First-principles data

- interstitial O in amorphous InGaZnO4 (cooled at 3 K/ps), at a site where it rests at charge 0 as a peroxide ion, with O bonded to In at 2.19 Å, In at 2.22 Å, Zn at 2.26 Å, and O bonded to Ga at 2.10 Å, Zn at 2.11 Å: HSE06 (remark: a learned potential made the glass; not checked against measurements, and a related check on crystals missed; a single hole may be bound too weakly; one site in one model) effective correlation energy U -0.58 eV